Q: What does ωB97M-V//ωB97X-D3(BJ) give for the formation of the SbF<sub>2</sub>⁺/Cl⁻ ion pair in electron collisions with free SbF<sub>2</sub>Cl molecules (remark: not checked against measurements)?
A: The 0 K thermochemical limit for the reaction is 8.67 eV.

Task: estimate the r2SCAN-D4//ωB97X-D3(BJ) result for the gas-phase ion-pair formation e⁻ + Se(OH)(OEt) → Se(OH)⁻ + OEt⁺ (rearranged) + e⁻ (remark: not checked against measurements).
Answer: 0 K thermochemical limit for the reaction 7.02 eV

Task: estimate the B2GP-PLYP-D3(BJ)//ωB97X-D3(BJ) result for the gas-phase dissociative ionization e⁻ + AsH2(NEtMe) → AsH2⁺ + NEtMe + 2 e⁻ (remark: not checked against measurements).
Answer: 0 K thermochemical limit for the reaction 11.59 eV

Q: What does B2GP-PLYP-D3(BJ)//ωB97X-D3(BJ) give for dissociative electron attachment to gas-phase WF<sub>2</sub>(OH) producing WF<sub>2</sub>⁻ and OH (remark: not checked against measurements; a ground state's spin is unsure)?
A: The 0 K thermochemical limit for the reaction is 3.36 eV.

Task: estimate the B2GP-PLYP-D3(BJ)//ωB97X-D3(BJ) result for the gas-phase dissociative electron attachment e⁻ + GaH2F → GaHF⁻ + H (remark: not checked against measurements).
Answer: 0 K thermochemical limit for the reaction 1.63 eV

Q: What does r2SCAN-D4//ωB97X-D3(BJ) give for the gas-phase dissociative electron attachment e⁻ + SnMeCl3 → SnCl3⁻ + CH3 (remark: not checked against measurements)?
A: The 0 K thermochemical limit for the reaction is -1.37 eV.

Q: What does PBE0-D3(BJ)//ωB97X-D3(BJ) give for the gas-phase dissociative electron attachment e⁻ + GeH2(OMe) → GeH2⁻ + OCH3 (remark: not checked against measurements)?
A: The 0 K thermochemical limit for the reaction is 1.41 eV.

Q: What does r2SCAN-D4//ωB97X-D3(BJ) give for the TaCl<sub>2</sub> + I⁻ channel of DEA to gaseous TaCl<sub>2</sub>I (remark: not checked against measurements; a ground state's spin is unsure)?
A: The 0 K thermochemical limit for the reaction is 0.38 eV.

Task: estimate the CCSD(T)//ωB97X-D3(BJ) result for the dissociative attachment of a free electron to MoOF<sub>2</sub> (gas phase, products MoOF⁻ and F) (remark: not checked against measurements; some of this molecule's thresholds have a large triples correction).
Answer: 0 K thermochemical limit for the reaction 4.14 eV

Q: What does ωB97M-V//ωB97X-D3(BJ) give for the gas-phase dissociative electron attachment e⁻ + TeMe(NCO) → TeMe + NCO⁻ (remark: not checked against measurements)?
A: The 0 K thermochemical limit for the reaction is -0.98 eV.

Task: estimate the ωB97M-V//ωB97X-D3(BJ) result for the gas-phase dissociative electron attachment e⁻ + Ti(C5Me5) → Ti + C5Me5⁻ (remark: not checked against measurements; a ground state's spin is unsure).
Answer: 0 K thermochemical limit for the reaction 1.87 eV

Task: estimate the CCSD(T)//ωB97X-D3(BJ) result for the NiH + H⁻ channel of DEA to gaseous NiH<sub>2</sub> (remark: not checked against measurements; a ground state's spin is unsure).
Answer: 0 K thermochemical limit for the reaction 1.20 eV

Task: estimate the CCSD(T)//ωB97X-D3(BJ) result for the formation of the CF<sub>2</sub>Br⁺/CF<sub>3</sub>⁻ ion pair in electron collisions with free C<sub>2</sub>F<sub>5</sub>Br molecules (parent molecule: bromopentafluoroethane) (remark: not checked against measurements).
Answer: 0 K thermochemical limit for the reaction 10.58 eV

Q: What does B2GP-PLYP-D3(BJ)//ωB97X-D3(BJ) give for the gas-phase dissociative electron attachment e⁻ + MgF(OH) → MgF⁻ + OH (remark: not checked against measurements)?
A: The 0 K thermochemical limit for the reaction is 3.32 eV.

Task: estimate the CCSD(T)//ωB97X-D3(BJ) result for the gas-phase ion-pair formation e⁻ + GeH3Me → GeH3⁺ + CH3⁻ + e⁻ (remark: not checked against measurements).
Answer: 0 K thermochemical limit for the reaction 11.24 eV

Q: What does B2GP-PLYP-D3(BJ)//ωB97X-D3(BJ) give for the gas-phase dissociative ionization e⁻ + TaCl4(NC4H8) → TaCl3(NC4H8) + Cl⁺ + 2 e⁻ (ligand: pyrrolidino) (remark: not checked against measurements)?
A: The 0 K thermochemical limit for the reaction is 16.92 eV.

Q: What does PBE0-D3(BJ)//ωB97X-D3(BJ) give for the gas-phase dissociative ionization e⁻ + SiH(vinyl) → Si(vinyl)⁺ + H + 2 e⁻ (remark: not checked against measurements)?
A: The 0 K thermochemical limit for the reaction is 9.90 eV.

Task: estimate the CCSD(T)//ωB97X-D3(BJ) result for the formation of the ZrF(OH)<sub>2</sub>⁺/OH⁻ ion pair in electron collisions with free ZrF(OH)<sub>3</sub> molecules (remark: not checked against measurements).
Answer: 0 K thermochemical limit for the reaction 10.56 eV

Q: What does CCSD(T)//ωB97X-D3(BJ) give for the gas-phase electron-impact dissociative ionization e + Ga(NH<sub>2</sub>)<sub>3</sub> → Ga(NH<sub>2</sub>)<sub>2</sub>⁺ + NH<sub>2</sub> + 2e (remark: not checked against measurements)?
A: The 0 K thermochemical limit for the reaction is 10.53 eV.

Task: estimate the PBE0-D3(BJ)//ωB97X-D3(BJ) result for the gas-phase dissociative electron attachment e⁻ + GaMe2(OAc) → GaMe2⁻ + OAc (remark: not checked against measurements).
Answer: 0 K thermochemical limit for the reaction 3.90 eV

Q: What does B2GP-PLYP-D3(BJ)//ωB97X-D3(BJ) give for the gas-phase dissociative electron attachment e⁻ + GeH2(OH)2 → GeH2(OH)⁻ + OH (remark: not checked against measurements)?
A: The 0 K thermochemical limit for the reaction is 2.85 eV.

Q: What does r2SCAN-D4//ωB97X-D3(BJ) give for the gas-phase dissociative ionization e⁻ + SeEtCl → SeEt + Cl⁺ + 2 e⁻ (remark: not checked against measurements)?
A: The 0 K thermochemical limit for the reaction is 15.73 eV.

Q: What does B2GP-PLYP-D3(BJ)//ωB97X-D3(BJ) give for the gas-phase dissociative electron attachment e⁻ + CH2=CF → CH2C + F⁻ (parent molecule: 1-fluorovinyl radical) (remark: not checked against measurements)?
A: The 0 K thermochemical limit for the reaction is 0.55 eV.

Task: estimate the ωB97M-V//ωB97X-D3(BJ) result for the gas-phase ion-pair formation e⁻ + SiCpCl → SiCl⁺ + Cp⁻ + e⁻ (remark: not checked against measurements).
Answer: 0 K thermochemical limit for the reaction 8.57 eV